{"compound": "Si: the Si(001) surface with 1 Cl and 2 H added, structure eaa5bb", "method": "PBEsol", "energy change from the start [eV]": -1.13}